Simulation summary

aqueous cleavage of the Si-C bond of Si(OH)F2-CH2SiH3 (a cluster model of SiC or SiCO) by HF with H3O⁺, 1 M pre-complexed etchant, +3 explicit H2O, associative route / r2SCAN-D4/SMD//B3LYP-D4 (remark: this method missed its lab check; the change with temperature is unreliable) / log10 k (Eyring, per bond, k in s⁻¹, 80 °C, 1 M preassociated etchant): -8.6
aqueous acid attack by H₃O⁺ on cluster-modeled HfO₂ (Hf(OH)₃-OHf(OH)₃) with hydrolytic Hf-O bond rupture, hydrolysis in 1 M etchant with 4 extra explicit solvent waters / LC-ωPBE-D3(BJ)/SMD//B3LYP-D4 (remark: this method missed its lab check; the change with temperature is unreliable; the metal has fewer neighbors than in many solids, so may react far more easily than its film; the metal may hold too few waters; ωB97M-V's barriers on metals are below measured ones; forms with a further bridge, which can be much lower, were left out) / log10 of the per-bond transition state theory rate in s⁻¹ at 80 °C in 1 M etchant: 4.0 / log10 of the per-bond transition state theory rate in s⁻¹ at 160 °C in 1 M etchant: 5.5
the aqueous cleavage of the Ti-O bond of TiF3-OSi(OH)3 (a cluster model of a silicate of Ti) by F⁻, 3 further explicit waters, etchant at 1 mol/L, a path on which the metal first binds the new group / PBE0-D3(BJ)/SMD//B3LYP-D4 (remark: this method missed its lab check; the change with temperature is unreliable; the metal has fewer neighbors than in many solids, so may react far more easily than its film; the metal may hold too few waters; ωB97M-V's barriers on metals are below measured ones; forms with a further bridge, which can be much lower, were left out) / log10 of the per-bond transition state theory rate in s⁻¹ at 80 °C in 1 M etchant: 7.2
Zr–N bond breaking by acid (H₃O⁺) hydrolysis at an oxidized zirconium nitride surface in water (cluster model: ZrF₃-NH₂), hydrolysis in 1 M etchant with 3 extra explicit solvent waters / ωB97M-V/C-PCM//B3LYP-D4 (remark: this method missed its lab check; the change with temperature is unreliable; the metal has fewer neighbors than in many solids, so may react far more easily than its film; the metal may hold too few waters; ωB97M-V's barriers on metals are below measured ones) / log10 of the per-bond transition state theory rate in s⁻¹ at 80 °C in 1 M etchant: 7.3 / log10 of the per-bond transition state theory rate in s⁻¹ at 160 °C in 1 M etchant: 8.5
the aqueous cleavage of the Si-N bond of Si(NH2)2(OH)-NHSiH3 (a cluster model of silicon nitride) by HF with acetic acid, 3 further explicit waters, etchant at 1 mol/L, its parts already together, associative path / ωB97M-V/C-PCM//B3LYP-D4 (remark: this method missed its lab check; the change with temperature is unreliable; probably overstates the barrier, as another protonated group would leave first; ωB97M-V's Si-N barriers are far below those from measured etch rates) / log10 k (Eyring, per bond, k in s⁻¹, 80 °C, 1 M preassociated etchant): 7.4
aqueous cleavage of the Si-Si bond of Si(OH)F-Si on an edge of a ten-atom silicon cage capped with H, as on a (100) face (a cluster model of silicon), by OH⁻ with N(CH₃)₄⁺, 1 M pre-complexed etchant, +3 explicit H2O, associative route / r2SCAN-D4/SMD//B3LYP-D4 (remark: this method missed its lab check; the change with temperature is unreliable) / log10 k (Eyring, per bond, k in s⁻¹, 80 °C, 1 M preassociated etchant): 4.9
OH⁻/N(CH₃)₄⁺ attack on the Si–N bond of Si(OSiH₃)₂(NH₂)–NHSiH₃ (SiON cluster model) in water, 1 M pre-complexed etchant, +3 explicit H2O, associative route / r2SCAN-D4/SMD//B3LYP-D4 (remark: this method missed its lab check; the change with temperature is unreliable; probably overstates the barrier, as another protonated group would leave first; ωB97M-V's Si-N barriers are far below those from measured etch rates) / log10 k (Eyring, per bond, k in s⁻¹, 80 °C, 1 M preassociated etchant): 4.5
the aqueous cleavage of the Ti-N bond of Ti(OH)3-NHTi(OH)3 (a cluster model of the oxidised surface of a nitride of Ti) by HCl, 3 further explicit waters, etchant at 1 mol/L, its parts already together, a path on which the metal first binds the new group / PBE0-D3(BJ)/SMD//B3LYP-D4 (remark: this method missed its lab check; the change with temperature is unreliable; rough, as its top isn't a saddle; the metal has fewer neighbors than in many solids, so may react far more easily than its film; the metal may hold too few waters; ωB97M-V's barriers on metals are below measured ones; forms with a further bridge, which can be much lower, were left out) / log10 k (Eyring, per bond, k in s⁻¹, 80 °C, 1 M preassociated etchant): 10.0
Ge–H bond cleavage in GeH₃-H by NH₂O⁻ in aqueous solution, microsolvated by 3 additional H2O, c(etchant) = 1 mol/L, direct path without an adduct / DLPNO-CCSD(T)/CBS//B3LYP-D4 plus ωB97M-V/SMD solvation (remark: this method missed its lab check; the change with temperature is unreliable; a lower path may exist; ωB97M-V's barriers for Ge and SiGe are far above those from measured etch rates) / log10 of the per-bond transition state theory rate in s⁻¹ at 80 °C in 1 M etchant: -7.0
the aqueous cleavage of the Sn-O bond of Sn(CH3)2(OH)-OSn(OH)2CH3 (a cluster model of a tin-oxo resist) by H2O2 (keeping its O-O bond), 3 further explicit waters, etchant at 1 mol/L, a path on which the metal first binds the new group / r2SCAN-D4/SMD//B3LYP-D4 (remark: this method missed its lab check; the change with temperature is unreliable; rough, as its top isn't a saddle; the metal has fewer neighbors than in many solids, so may react far more easily than its film; the metal may hold too few waters; ωB97M-V's barriers on metals are below measured ones; forms with a further bridge, which can be much lower, were left out) / log10 of the per-bond transition state theory rate in s⁻¹ at 80 °C in 1 M etchant: 9.5
rupture of the Si–N linkage of Si(OH)₃–NHSi(NH₂)₃ (a molecular model of silicon nitride) on reaction with the F⁻ ion in water, 3 added explicit waters, c(etchant) = 1 mol/L, along the associative path / PBE0-D3(BJ)/SMD//B3LYP-D4 (remark: this method missed its lab check; the change with temperature is unreliable; ωB97M-V's Si-N barriers are far below those from measured etch rates) / log10 of the per-bond transition state theory rate in s⁻¹ at 80 °C in 1 M etchant: 0.7
H₃PO₄-mediated Sn–O bond scission in aqueous Sn(CH₃)₂(OH)-OSn(OH)₂CH₃ (a molecular model of a tin-oxo photoresist), extra explicit waters: 3, etchant: 1 M, path: new group binds to the metal first / ωB97M-V/C-PCM//B3LYP-D4 (remark: this method missed its lab check; the change with temperature is unreliable; rough, as its top isn't a saddle; the metal has fewer neighbors than in many solids, so may react far more easily than its film; the metal may hold too few waters; ωB97M-V's barriers on metals are below measured ones; forms with a further bridge, which can be much lower, were left out) / log10 of the per-bond transition state theory rate in s⁻¹ at 80 °C in 1 M etchant: 7.3 / log10 of the per-bond transition state theory rate in s⁻¹ at 160 °C in 1 M etchant: 8.2